First-principles data

LuCuO2 (P63/mmc) / SevenNet-l3i5 (machine-learned potential) / volume per atom: 14.5 Å³/atom
Ba2Ga3Si (P6/mmm), -2% biaxial strain in the (11-20) plane / optB86b-vdW / density of states within about 0.4 eV of the Fermi energy: 0.506 states/eV per atom